Simulation summary

HSE06 + one-dimensional multiphonon theory predicts that Rh incorporated on the Si sublattice in zinc blende Si0.5Ge0.5 (an ordered alloy, net spin 0 μB at charge +1 and 1 μB at charge 0) (remark: the same atoms are lower as another defect; from an extrapolated curve; other routes probably dominate; such values missed their lab check badly, and real capture can be far faster) has a direct nonradiative multiphonon hole capture cross section at T = 150 K, initial charge state 0 of 1.9e-19 cm², a direct nonradiative multiphonon hole capture cross section at T = 450 K, initial charge state 0 of 1.5e-16 cm², a hole capture coefficient Cp at 300 K by direct multiphonon capture, initial charge state 0 of 3.3e-10 cm³/s and an Ea of the hole-capture cross-section σp(T) around 300 K (initial charge state q = 0) of 0.15 eV.
r2SCAN+rVV10 predicts that a C atom (bonded to 3 H and In; one of 3 alike) of intact adsorbed InMe3 on Ru(0001) slab with an ordered (2×2) overlayer of O adatoms in threefold hcp positions (¼ monolayer) (coverage 0.99 per nm²) (remark: at best metastable, as a reacted form is lower) has a min. C-H bond distance of 1.09 angstrom, a length of the longest carbon–hydrogen bond of 1.11 angstrom, a d_C-In of 2.22 angstrom and a Δz above the uppermost heavy atom of the adsorbate-free surface of 1.8 angstrom.
r2SCAN+rVV10 predicts that polar Pca2₁ ZrO2 containing Mn on 3.12% of cation sites together with compensating O-site vacancies on 1.56% of O sites (stress-free, one quasi-random Zr31MnO63 cell, single domain, axis 1 the long one and 3 along the polarization as counted from fluorite) (remark: not checked against measurements) has an elastic tensor component C11 of 360 GPa, an elastic tensor component C22 of 372 GPa, an elastic tensor component C33 of 370 GPa, an elastic tensor component C23 of 124 GPa, an elastic tensor component C13 of 110 GPa and an elastic tensor component C12 of 141 GPa.
RPA@PBEsol//r2SCAN+rVV10 gives AlMe3 adsorbed on α-cristobalite SiO2(101) with 2.4 OSiMe3 and 2.4 OH per nm² (coverage 0.61 per nm², intact) (remark: not checked against measurements; distant slab atoms move, so it may depend on the cell's size; one of several forms of this termination; counts from the monomer, though the vapour can be largely dimers) an E_ads (negative for stable adsorption) of -0.64 eV.
LC-ωPBE-D3(BJ)/SMD//B3LYP-D4 predicts that the cleavage of the B–O bond in the borosilicate glass model cluster BF2-OSi(OH)3 by aqueous H3PO4 (3 further explicit waters, etchant at 1 mol/L, associative path) (remark: this method missed its lab check; no saddle was found, so a constrained structure stands in for it) has a free energy of TS1 (B–O formation with H transfer) relative to the isolated reactants at 25 °C of 17.6 kJ mol⁻¹ and a TS3 free energy vs. free reactants (B-O bond rupture, 25 °C) of 43.9 kJ mol⁻¹.
PBE0-D3(BJ)//ωB97X-D3(BJ) predicts that the gas-phase dissociative electron attachment e⁻ + SiMe2Br → SiMeBr + CH3⁻ (remark: not checked against measurements) has a thermodynamic energy threshold E_thr at 0 K of 2.60 eV.
DLPNO-CCSD(T)/CBS//B3LYP-D4 plus ωB97M-V/SMD solvation gives OH⁻ attack on a SiH3-SnH3 cluster representing SiGeSn with Si–Sn bond rupture in aqueous medium (3 further explicit waters, etchant at 1 mol/L, an alternative to the lowest path found, direct path with no adduct) (remark: this method missed its lab check; a structure keeps a stray imaginary mode) a Gibbs energy of activation at 25 °C taken as the largest increase from the reactants or any preceding minimum of 60.0 kJ mol⁻¹.
r2SCAN+rVV10//rev-vdW-DF2 predicts that the elementary step Mo(CO)4* + * → Mo(CO)3* + CO* on Mo(111) (remark: this method puts whole depositions too far uphill) has a ΔE_rxn (species adsorbed separately) of -0.11 eV.
rev-vdW-DF2 predicts that chain-C6 adsorbed on Si-terminated CoSi2(111) (chain-C6: a chain of bare carbon atoms) (remark: this method missed its lab check; the surface itself rearranges) has an energy of formation from CH4(g) and H2(g) of 11.56 eV.
r2SCAN+rVV10 gives a freestanding HfO2 membrane with (111) faces and 2 cation layers, derived from the polar oIII polymorph (Pca2_1) (polar axis c, with 4 H2O taken up on each face per 45 Å² cell) (remark: not checked against measurements) a CN_eff (cation layer 1 from the polarization's positive face) of 6.4 and a CN_eff (cation layer 2 from the polarization's positive face) of 6.5.
r2SCAN-D4//ωB97X-D3(BJ) predicts that the formation of the CF3⁺/C6F5⁻ ion pair in electron collisions with free C7F8 molecules (parent molecule: octafluorotoluene) (remark: not checked against measurements) has a thermodynamic energy threshold E_thr at 0 K of 10.42 eV.
ωB97M-V//ωB97X-D3(BJ) predicts that the gas-phase dissociative ionization e⁻ + GaCl2(NMe3) → GaCl2⁺ + NMe3 + 2 e⁻ (remark: not checked against measurements) has a thermodynamic energy threshold E_thr at 0 K of 9.33 eV.
r2SCAN+rVV10 predicts that single Pb adatom on a free-standing pristine 1T-PtSe2 monolayer (where it lands) has a Bader effective charge of Pb, positive for electron loss of 0.76 e, a Pb magnetic moment (Hirshfeld) of 0.00 Bohr magnetons, a total magnetization of 0 Bohr magnetons and a nearest-neighbour Pb–Se distance of 2.86 angstrom.
r2SCAN meta-GGA gives an O atom (bonded to 1 Ga and 2 Zn; to 1 Ga and 3 Zn without the defect; 2.64 Å from the defect) at an O vacancy holding one H (charge +1; as H on metal; the missing O was bonded to 1 In, 1 Ga and 1 Zn; nearest metals Ga at 1.8 Å, Zn at 2.1 Å, In at 2.4 Å, Zn at 3.0 Å and Ga at 3.5 Å) in amorphous InGaZnO4 (remark: such values missed their lab check; a learned potential made the glass; includes a lasting rearrangement of the glass) a ¹⁷O quadrupole coupling C_Q (eQV_zz/h) of 3.79 MHz and an asymmetry ηQ of the quadrupole coupling tensor of 0.46.
r2SCAN meta-GGA predicts that C incorporated on the O sublattice in β-gallium(III) oxide (on the O site with 4 Ga neighbours at a mean 2.01 Å, net spin 1 μB at charge -1 and 0 μB at charge -2, in a metastable form at charge -1) (remark: this method missed its lab check) has a (-/2-) level relative to the valence band maximum of 2.50 eV and a (-/2-) level's depth below the conduction band minimum of 0.52 eV.
DD-r2SCAN gives a defect pair of Si incorporated on the Al sublattice and an interstitial H atom in zinc blende aluminum arsenide (in its lowest form at each charge) (remark: not checked against measurements) a relaxation volume ΔV_rel of the 0 charge state of -1.9 Å³, a formation energy sensitivity to equibiaxial tensile strain in the (001) plane for the defect with charge 0, ∂E_form/∂ε of 10 meV/% and a formation energy change per unit tensile strain under [110] uniaxial stress, defect charge 0 of 5 meV/%.
r2SCAN with a full core hole gives an O atom (neighbours Ga at 1.79 Å (which has 4 O), Ga at 1.88 Å (3 O), Zn at 2.03 Å (6 O); 2.68 Å from the defect) at an O vacancy (charge 0; the missing O was bonded to 1 In and 2 Ga; nearest metals Ga at 1.2 Å, In at 1.9 Å, Ga at 2.1 Å, Ga at 3.3 Å and Zn at 3.4 Å) in amorphous In-Ga-Zn oxide (In:Ga:Zn = 2:1:2) (1 eV broadening, energy scale calibrated to ZnO's measured peak) (remark: not checked against measurements; a learned potential made the glass; it may ionize in a larger cell) a X-ray absorption cross-section σ at O K-edge peak 1 of 3 of 1.02 Mb, a σ_abs at O K-edge peak 2 of 3 of 0.85 Mb and a σ_peak (O K-edge XAS, peak 3 of 3) of 0.52 Mb.
ωB97M-V//ωB97X-D3(BJ) gives the gas-phase dissociation SiF2Br2⁻ → SiF2Br⁻ + Br (remark: not checked against measurements) an energy of dissociation at 0 K of 2.08 eV.
ωB97M-V//PBE0-D3(BJ) predicts that the gas-phase reaction CH2CHI → C2H2 + HI (remark: this method missed its lab check on main-group barriers; spin-contaminated) has a single-step activation enthalpy at 298 K of 264.3 kJ mol⁻¹.
rev-vdW-DF2//r2SCAN+rVV10 predicts that the reaction O-[C4H12NSi]* + MoOF4 → O-MoOF3* + [C4H12NSi]F at a full inhibitor layer of bis(dimethylamino)dimethylsilane (bound by SiMe2(NMe2)2 + H* → SiC4H12N* + C2H7N; 1.8 per nm²), less one molecule per cell, on amorphous Al2O3 film surface with an areal OH density of 7.2/nm² (1.11 nm² cell) (remark: not checked against measurements; from a constrained structure, not a true saddle; one patch of a glass that a learned potential made; other bonds change too; the slab has a lower form) has an apparent barrier (transition state vs. separated reactants) of -0.73 eV.
PBE0-D3(BJ)//ωB97X-D3(BJ) predicts that the gas-phase dissociative electron attachment e⁻ + GaMe2(NHMe) → GaMe(NHMe) + CH3⁻ (remark: not checked against measurements) has a thermodynamic energy threshold E_thr at 0 K of 3.25 eV.
transition-state theory on optB88-vdW//r2SCAN+rVV10 predicts that tricarbonyl(trimethylenemethane)ruthenium adsorbed on a full inhibitor layer of N,N-dimethylaniline (bound by PhNMe2 → C8H10N* + ½ H2; 2.2 per nm²), less one molecule per cell, on bare TiN(100) (1.78 nm² cell) (remark: not checked against measurements; its electronic state is in doubt; with estimated vibrations) has an activation energy of non-dissociative desorption at 250 °C (Arrhenius) of 1.14 eV, a log10[k_des,mol (s⁻¹)] at 150 °C of 5.7, a log10[k_des,mol (s⁻¹)] at 250 °C of 8.4 and a log10[k_des,mol (s⁻¹)] at 350 °C of 10.1.
LAK on r2SCAN geometries gives zinc-doped GaAs (F-43m) with a dopant concentration of 8.1×10²⁰ atoms/cm³ (3.7% of the gallium replaced) (periodic array of neutral dopants, at the undoped r2SCAN lattice, no spin-orbit coupling) (remark: the same calculation in HSE06 missed its lab check) an increase in the optical gap ΔEg,opt (undoped host, rigid bands, equal hole density) of 0.454 eV, a rigid-band optical mass of the undoped host at the same hole density of 0.431 m0 and an unscreened ħω_p (undoped host, rigid bands, same hole concentration) of 1.61 eV.
r2SCAN+rVV10//rev-vdW-DF2 gives cyclo[CCCH2CH2CCH(O)CH2CH2]* + * → cyclo[CCCH2CH2CH(O)CCHCH2]* + H* over Ir(211) (remark: not checked against measurements) a ΔE_rxn (species adsorbed separately) of -0.65 eV.